DFT results

MgSn3N4 in Pm-3m was studied in HSE06, where its Poisson's ratio (Voigt–Reuss–Hill average) equals 0.269, its polycrystalline P-wave velocity equals 6.467 km/s, its transverse elastic wave velocity in the polycrystal equals 3.638 km/s and its Debye temperature (elastic) equals 517.5 K.

Within r2SCAN, Ta3Ni in Pm-3n (keeping the Ta3Ru lattice) is found to have a Poisson's ratio (Voigt–Reuss–Hill average) of 0.283, a polycrystalline P-wave velocity of 4.545 km/s, a transverse elastic wave velocity in the polycrystal of 2.501 km/s and a Debye temperature (elastic) of 322.9 K.

Within PBEsol, IrAg7 in Fm-3m (keeping the IrPd7 lattice) is found to have a Poisson's ratio (Voigt–Reuss–Hill average) of 0.388, a polycrystalline P-wave velocity of 5.017 km/s, a transverse elastic wave velocity in the polycrystal of 2.146 km/s and a Debye temperature (elastic) of 296.5 K.

Within r2SCAN, MgZr3C in Pm-3m is found to have a Poisson's ratio (Voigt–Reuss–Hill average) of 0.210, a polycrystalline P-wave velocity of 6.798 km/s, a transverse elastic wave velocity in the polycrystal of 4.120 km/s and a Debye temperature (elastic) of 504.3 K.

Within r2SCAN, CaAg6Ge2 in P4/mmm (keeping the CaAg6Sn2 lattice) is found to have a Poisson's ratio (Voigt–Reuss–Hill average) of 0.331, a polycrystalline P-wave velocity of 3.017 km/s, a transverse elastic wave velocity in the polycrystal of 1.518 km/s and a Debye temperature (elastic) of 182.5 K.

Ru3GaC in Pm-3m was studied in r2SCAN, where its Poisson's ratio (Voigt–Reuss–Hill average) equals 0.284, its polycrystalline P-wave velocity equals 6.701 km/s, its transverse elastic wave velocity in the polycrystal equals 3.683 km/s and its Debye temperature (elastic) equals 523.1 K.

ordered Ge0.875Sn0.125 in P-43m was studied in GFN1-xTB (tight binding), where its Poisson's ratio (Voigt–Reuss–Hill average) equals 0.312, its empirically predicted hardness H_V equals 4.522 GPa, its polycrystalline P-wave velocity equals 4.600 km/s, its transverse elastic wave velocity in the polycrystal equals 2.406 km/s and its Debye temperature (elastic) equals 273.5 K.

Within PBEsol, LaAlSe3 in Pm-3m is found to have a Poisson's ratio (Voigt–Reuss–Hill average) of 0.286, a polycrystalline P-wave velocity of 4.635 km/s, a transverse elastic wave velocity in the polycrystal of 2.538 km/s and a Debye temperature (elastic) of 295.2 K.